DFT results

According to RPBE, volume diffusion of chlorine in copper (remark: the same calculation in r2SCAN missed its lab check) has a Q (formation + migration) of 1.25 eV.